Formula  System  Functional  Remark  Mg 2p3/2 binding energy (referenced to the vacuum level of the adsorbate-free surface, calibrated to one measured line) [eV]
clean (0001) surface of β-Si3N4  Mg atom (in C5H5Mg; bonded to 2 C, and to 3 N and Si of the surface) of reacted MgCp2 (split into C5H5Mg (on N and Si) and C5H5 (on Si)), coverage 0.67 per nm²  r2SCAN ΔSCF on r2SCAN+rVV10 geometries  its lab check passed, but had no case like this; the surface is metastable, as it has a lower form; its calibration, in a metal, may not carry over; other products may be lower  56.19